Compound; System; Functional; Shortest nonbonded Cl···S distance between adsorbate Cl and surface S [Å]; Largest change in d(Si–Cl) from the free to the adsorbed molecule [Å]; Largest change in d(Si–H) from the free to the adsorbed molecule [Å]
SiHCl3 on defective single-layer MoS2 (unsupported), with 1 in 16 S sites of the top S layer vacant; adsorbed as the whole molecule, 0.72 per square nanometre; r2SCAN+rVV10; 3.71; 0.004; 0.000